Simulation summary

Compound	Symmetry	Case	Method	Remark	Result
PbSrSe2	P4/mmm	-	PET-MAD-S 1.6 (machine-learned potential)	-	average volume per atom 30.1 Å^3/atom
Y3RhZn2	P4/mmm	neutral Y vacancy (14-fold site), 24-atom cell	PBEsol	-	near-Fermi-level density of states (DOS, window half-width ≈ 0.4 eV) 0.699 states/eV per atom
Sn2Ge5	P1	neutral Sn monovacancy (site 2 of 4), 28-atom cell	HSE06	-	near-Fermi-level density of states (DOS, window half-width ≈ 0.4 eV) 0.202 states/eV per atom
Al3Au7	P63mc	neutral Au monovacancy (7-fold site), 40-atom cell, Al-rich	SCAN+rVV10	doubtful: it includes the strain energy of another functional's geometry	defect formation enthalpy ΔHf 0.56 eV
CsAcSSe	R3m	(11-20) surface, 4.5 Å film	TASK	-	IP 4.60 eV
NiPt2Co	P4/mmm	-	r²SCAN	-	lattice constant a 2.690 Å; c lattice constant 7.321 Å; ρ_calc 15.92 g/cc; average distance from each atom to its closest neighbor 2.639 Å; shortest interatomic distance d_min 2.638 Å
InSiO3	P-31m	-	r²SCAN	-	average volume per atom 13.3 Å^3/atom
Co3W	Pmmn	(100)-oriented surface, 4.0 Å film	r²SCAN	-	work function φ 5.01 eV
magnesium aluminium oxide	Cmcm	P dopant on a Mg site, 16.7% P	PBEsol	-	net spin magnetization integrated over the cell 1 Bohr magnetons; largest atomic spin magnetic moment 0.266 Bohr magnetons
SrScHfPt2	I-4m2	(100) surface, 9.1 Å film	r²SCAN+SOC	-	E_surf 1.39 J/m2
ordered Zr0.5Ti1.5C	P-3m1	P dopant on a C site (next to 6 Ti), 1 in 12	LDA	-	near-Fermi-level density of states (DOS, window half-width ≈ 0.4 eV) 0.841 states/eV per atom
SnHf2SSe5	Cm	two-dimensional (2D) nanosheet, 2 layers	HISS	-	conduction band minimum below the vacuum level 5.57 eV